Computed values

Sn at the Σ19 (116)[1$\bar{1}$0] symmetric tilt grain boundary in bcc Mo, solute coverage of one atom per 0.61 nm² by DFT-PBEsol (remark: only its sign in r2SCAN was checked against measurements) => Rice-Wang strengthening energy per solute atom (positive = strengthening, negative = embrittling), solute left at its as-cleaved site -1.08 eV
H_i at the (211) twin in C11b WSi$_2$, solute coverage of one atom per 0.85 nm² by RPBE (remark: not checked against measurements) => Rice-Wang embrittlement energy per solute atom, signed negative for embrittlers and positive for cohesion enhancers, solute at its lowest-energy site on either fracture surface -1.14 eV
Ti in the fcc-Cu Σ9(111)/($\bar{1}$$\bar{1}$5)[1$\bar{1}$0] asymmetric tilt GB, solute coverage of one atom per 1.00 nm² by DFT (r2SCAN) (remark: only its sign was checked against measurements) => Rice-Wang embrittlement energy per solute atom, signed negative for embrittlers and positive for cohesion enhancers, solute at its lowest-energy site on either fracture surface 0.18 eV, work of separation with solute minus that without, per area (solute at the most stable site of either fracture surface) 0.03 J m⁻²
substitutional Mn on the Al site at the Σ3 (111)[1$\bar{1}$0] symmetric tilt grain boundary of CsCl-type IrAl, solute coverage of one atom per 0.62 nm² by DFT (r2SCAN) (remark: not checked against measurements; the fracture surfaces are metastable) => Rice-Wang strengthening energy per solute atom (positive = strengthening, negative = embrittling), solute left at its as-cleaved site 0.40 eV, ΔW$_{sep}$ per unit area, no solute redistribution after cleavage 0.10 J m⁻², segregation energy at the free surface without solute redistribution after cleavage, zero at a substitutional site in bulk IrAl (negative = segregates) 0.33 eV
Co-for-Al substitution at the Σ5 (310)[001] symmetric tilt grain boundary in NiAl of CsCl type, solute coverage of one atom per 0.78 nm² by RPBE (remark: not checked against measurements) => Rice-Wang strengthening energy per solute atom (positive = strengthening, negative = embrittling), solute left at its as-cleaved site 0.50 eV
Mg at the symmetric [1$\bar{1}$00] tilt grain boundary with (11$\bar{2}$1) boundary plane in hcp Ru, solute coverage of one atom per 0.84 nm² by RPBE (remark: only its sign in r2SCAN was checked against measurements) => Rice-Wang strengthening energy per solute atom (positive = strengthening, negative = embrittling), solute left at its as-cleaved site -1.08 eV
substitutional S on the Ru sublattice at the Σ7 (321)/[$\bar{1}$11] STGB in CsCl-type RuAl, solute coverage of one atom per 1.00 nm² by DFT (r2SCAN) (remark: not checked against measurements; the host has moments that may be an artifact) => Rice-Wang embrittlement energy per solute atom, signed negative for embrittlers and positive for cohesion enhancers, solute at its lowest-energy site on either fracture surface -2.18 eV, work of separation with solute minus that without, per area (solute at the most stable site of either fracture surface) -0.35 J m⁻², ΔE$_{seg}$,surf vs substitutional site in bulk RuAl, most stable site on either fracture surface, negative if bound -3.61 eV
Mg substituting for Si at the (110) twin boundary in MnP-type NiSi, one solute atom per 0.68 nm² by DFT-PBEsol (remark: not checked against measurements; the fracture surfaces are metastable) => Rice-Wang strengthening energy per solute atom (positive = strengthening, negative = embrittling), solute left at its as-cleaved site -0.49 eV
S at the fcc Rh Σ5 (310)[001] symmetric tilt GB, solute coverage of one atom per 0.91 nm² by DFT-PBEsol (remark: only its sign in r2SCAN was checked against measurements) => Rice-Wang strengthening energy per solute atom (positive = strengthening, negative = embrittling), solute left at its as-cleaved site -1.83 eV
Ni_Al at the (101)[010] symmetric tilt grain boundary in θ-CuAl$_2$, solute coverage of one atom per 0.92 nm² by RPBE (remark: not checked against measurements; a lower structure of the clean boundary exists) => Rice-Wang embrittlement energy per solute atom, signed negative for embrittlers and positive for cohesion enhancers, solute at its lowest-energy site on either fracture surface 0.63 eV
interstitial B at the coincidence interface of Al-terminated θ-CuAl2(001) with TiN(001), 1 solute per 0.72 nm², 1:4 surface unit cell match, twist angle 0°, TiN strain 0.3% and 0.3% by DFT-PBEsol (remark: the same calculation in r2SCAN missed its lab check; an idealized interface, with no sites tried inside the TiN) => change in Griffith work of interfacial separation per solute atom (Rice-Wang, negative if embrittling), solute on the CuAl$_2$ fracture surface 0.33 eV
O_i at the (131) twin in C54 TiSi$_2$, areal solute density 1/0.73 nm⁻², indices referred to a cell with a < b < c by DFT-PBEsol (remark: not checked against measurements) => Rice-Wang embrittlement energy per solute atom, signed negative for embrittlers and positive for cohesion enhancers, solute at its lowest-energy site on either fracture surface -2.11 eV